Calculations on the (110) surface of Ir3Rh5 [P4/mmm] (9.5 Å film) with hybrid DFT (HSE06) yield a work function of 5.40 eV. With DFT (r2SCAN), we obtain for Se at the Te position (Se_Te) (site 6 of 7) in monoclinic Hg6CdTe7 [Cm, No. 8] (1-in-21 replacement) a lattice constant a of 8.028 Å, a lattice constant b of 4.633 Å, a lattice constant c of 26.63 Å, a mean distance from the doped site to its 4 nearest neighbours of 2.716 Å and a change in volume per atom of -0.837 %.